Calculated properties

## rhombohedral Bi3Se4 in R-3m, nanosheet, 1-layer slab
DFT (LDA) results
remark: doubtful: it includes the strain energy of another functional's geometry
ΔEf: -0.30 eV per atom

## SnSiO4 in Pmn21, (100) surface, 4.4 Å film
TPSS results
remark: doubtful: it includes the strain energy of another functional's geometry
surface energy γ: 1.59 J m⁻²

## orthorhombic PdNiSi2 (010) in Pmn21, 16.1 Å thick
DFT (LDA) results
remark: doubtful: it includes the strain energy of another functional's geometry
surface energy γ: 2.07 J m⁻²

## tetragonal ZrMoTe8 (100) in P422, 6.5 Å thick
vdW-DF-C09 results
surface energy γ: 0.34 J m⁻²